Computed values

Compound, Symmetry, System, Method, Remark, Result
β-Ga2O3, -, "Mg_{Ga}-F_{O}, charge +1, spin 1/2, on the O site with 3 Ga at a mean 1.91 Å and the Ga site with 6 O at a mean 2.00 Å, about C1 symmetry, nucleus: O with 2 Ga at 1.92 to 2.11 Å and 1 Mg at 2.13 Å, with the most spin", DD-PBE0 on HSE06 geometries, -, isotropic ¹⁷O hyperfine constant A_iso -54.2 MHz; anisotropic ¹⁷O hyperfine coupling constant b (A∥ = a + 2b) -131 MHz; CQ(¹⁷O) -14.2 MHz; ∫(ρ↑ − ρ↓) dV over the atom's Voronoi cell 0.887 electrons
amorphous HfO2 sandwiched between W(110) electrodes with 6.2 additional O atoms/nm², -, O atom (bonded to 4 Hf at 2.11 to 2.32 Å; 2.5 Å from the defect's centre; 3.5 Å into the amorphous HfO2 from the electrode's outer plane) at H on O's site (1.3 Å outside the electrode's outer plane) in a stack, r2SCAN ΔSCF, "atoms' shifts narrowly missed their lab check; one small model of the interface; the stack has a lower, rebuilt form; the shift's zero is unsure by a few tenths of an eV", O 1s core-level shift relative to the mean binding energy 3 to 5.5 Å from the metal in defect-free amorphous HfO2 0.05 eV
cubic Y2O3, Ia-3, "Ca on Y's site next to N on O's site, in its lowest form at each charge", DFT (r2SCAN), the supercell may bias an open shell's anisotropy; not checked against measurements, "lowest principal elastic dipole moment at charge -1 and EF = Ev (positive sign: defect expands the lattice) 3.9 eV; elastic dipole P_mid (intermediate eigenvalue, positive for outward expansion of the crystal), charge -1, EF = VBM 5.3 eV; largest principal elastic dipole component, q = -1, Fermi level referenced to and set at the VBM (positive sign for lattice dilation) 7.6 eV"
α-cristobalite SiO2(101) with a single-silanol surface concentration of 4.9 × 10¹⁴ cm⁻², -, "reaction O-SiH2Me* + NH3 → O-SiHMe(NH2)* + H2 (co-reactant's ligand exchange; following O-H* + SiH3Me → O-SiH2Me* + H2; the grafted Si is bonded to one O of the surface), simulation box cross-sectional area: 1.63 nm2", transition-state theory on HSE06-D3(BJ)//r2SCAN+rVV10, r2SCAN+rVV10 missed its lab check on barriers; a higher saddle may lie on the way, log10 of the reaction rate per free site (s⁻¹) from the gas phase at 1 Torr and 100 °C -7.5; log10 of the reaction rate per free site (s⁻¹) from the gas phase at 1 Torr and 200 °C -5.9; log10 of the reaction rate per free site (s⁻¹) from the gas phase at 1 Torr and 300 °C -4.8; log10 of the reaction rate per free site (s⁻¹) from the gas phase at 1 Torr and 400 °C -4.0; base-10 logarithm of the forward reaction rate constant (s⁻¹) from the adsorbed complex at 100 °C -6.5; base-10 logarithm of the forward reaction rate constant (s⁻¹) from the adsorbed complex at 200 °C -3.0
HfSiO4, I41/amd, "Al on Si's site next to interstitial H, in its lowest form at each charge", hybrid DFT (HSE06), not checked against measurements, "algebraically smallest eigenvalue of Pij, the elastic dipole tensor, in the 0 charge state (positive if the crystal expands) 4.0 eV; P2 (q = 0), elastic dipole tensor eigenvalue with P1 ≤ P2 ≤ P3 (positive for expansion) 9.4 eV; P1 in the 0 charge state (elastic dipole principal values ordered P1 ≥ P2 ≥ P3, positive for dilatation of the crystal) 13.0 eV"
amorphous In-Ga-Zn oxide (In:Ga:Zn = 1:3:6), -, "Zn atom (bonded to 4 O; 2.85 Å from the defect) at interstitial H (charge +1; as a hydroxyl; nearest metals Zn at 2.4 Å, Zn at 2.4 Å, Zn at 2.6 Å, Ga at 2.8 Å and Zn at 2.8 Å)", DFT (r2SCAN), "such values missed their lab check; a learned potential made the glass; includes a lasting rearrangement of the glass; the sign means little, as η is near 1", ⁶⁷Zn quadrupole coupling constant (C_Q) -30.1 MHz; EFG asymmetry parameter η 0.94
Rh(CO)2 adsorbed on Rh(111) precovered with 2.5 I per nm², -, 1.57 nm² cell, r2SCAN+rVV10//rev-vdW-DF2, the same calculation in rev-vdW-DF2 missed its lab check on clean surfaces; a ligand is bound by another atom than usual; the slab's lower magnetic state isn't used; the clean surface's cell may differ in width, change in adsorption energy relative to the clean surface (positive = weaker binding) 0.01 eV
"hydroxylated α-Al2O3(1-102), with 4.1 terminal OH and 4.1 bridging OH per nm², after replacing 8.2 OH per nm² by F", -, "removal of one surface atom as AlF3(g), 1.22 nm² cell", HSE06//r2SCAN+rVV10, "not checked against measurements; a rebuilt layer, which a real surface needn't reach; an upper bound; the starting surface has a lower form", "E_removal (easiest site found, any ligands from the surface) 4.55 eV"